DFT results

1. hexagonal NbSi₂ [P6₂22], dissolved Mn, chemical-potential range limited by precipitation of the pure elements or by vacancies forming spontaneously, without other compounds as competing phases: optB86b-vdW on r²SCAN geometries (remark: the same calculation in r2SCAN missed its lab check; this route is in doubt) equilibrium Ea for Nb-vacancy-assisted diffusion from the ground-state site, Nb-rich 8.91 eV, Q (V_Nb mechanism, equilibrium, Si-rich, from the most stable site) 6.48 eV
2. hexagonal NbN [P-6m2], dissolved Fe, chemical-potential range limited by precipitation of the pure elements or by vacancies forming spontaneously, without other compounds as competing phases: optB86b-vdW on r²SCAN geometries (remark: the same calculation in r2SCAN missed its lab check) equilibrium Ea for Nb-vacancy-assisted diffusion from the ground-state site, Nb-rich 6.05 eV, Q (V_N mechanism, equilibrium, Nb-rich, from the most stable site) 6.00 eV, Q (V_Nb mechanism, equilibrium, N-rich, from the most stable site) 3.38 eV, equilibrium Ea for N-vacancy-assisted diffusion from the ground-state site, N-rich 14.01 eV
3. tetragonal Nb₄N₃ [I4/mmm], dissolved Sn, chemical-potential range limited by precipitation of the pure elements or by vacancies forming spontaneously, without other compounds as competing phases: RPBE on r²SCAN geometries (remark: the same calculation in r2SCAN missed its lab check; this route is in doubt) equilibrium Ea for Nb-vacancy-assisted diffusion from the ground-state site, Nb-rich 4.20 eV, Q (V_Nb mechanism, equilibrium, N-rich, from the most stable site) 2.83 eV
4. trigonal Nb₂N [P-31m], dissolved Ti, chemical-potential range limited by precipitation of the pure elements or by vacancies forming spontaneously, without other compounds as competing phases: r2SCAN (remark: this method missed its lab check) equilibrium Ea for Nb-vacancy-assisted diffusion from the ground-state site, Nb-rich 6.06 eV, Q (V_Nb mechanism, equilibrium, N-rich, from the most stable site) 4.48 eV